Computed values

Formula	System	Theory	Remark	log10(k/s⁻¹) from the adsorbed state at 250 °C
amorphous SiO2 surface with an OH density of 4.1 nm⁻²	reaction O-H* + Ru(EtCp)2 → O-Ru(EtCp)* + EtCpH (Ru(EtCp)2 = bis(ethylcyclopentadienyl)ruthenium) at a full inhibitor layer of (diethylamino)trimethylsilane (bound by SiMe3(NEt2) + H* → SiC3H9* + C4H11N; 2.8 per nm²), 1.45 nm² surface unit cell, gas-phase pressure of 10 Pa	transition-state theory on HSE06-D3(BJ)//r2SCAN+rVV10	not checked against measurements; from a constrained structure, not a true saddle; one patch of a glass that a learned potential made; the slab has a lower form; with estimated vibrations	-45.4